Calculated properties

compound	symmetry	system	theory	formation energy E_f [eV]
LiNaNb2O6	R3	neutral antisite Nb on the Li sublattice, 40-atom cell, μi = μi(pure element)	MACE-MPA-0 (machine-learned potential)	1.30
Ga8SSe5Te2	Pm	neutral missing Se atom (site 2 of 5), 32-atom cell, μi = μi(pure element)	PBE+D3(BJ)	3.06
AlO3Sc	R3c	neutral missing Sc atom, 40-atom cell, μi = μi(pure element)	DFT-PBEsol	13.12
GeO8Sn3	C2/m	neutral missing O atom (site 1 of 3), 36-atom cell, μi = μi(pure element)	r2SCAN+D3(BJ)-ATM	4.68